Calculated properties

We ran LAK on r2SCAN geometries on a Ga atom (bonded to 5 O; 2.79 Å from the defect) at an O vacancy (charge +2; the missing O was bonded to 1 In, 1 Ga and 1 Zn; nearest metals Zn at 2.4 Å, Ga at 2.8 Å, In at 2.9 Å, Ga at 3.1 Å and Ga at 3.2 Å) in a-InGaZnO (In:Ga:Zn = 1:2:1) (remark: such values missed their lab check; a learned potential made the glass) and found that its quadrupole coupling C_Q of ⁷¹Ga is 27.6 MHz.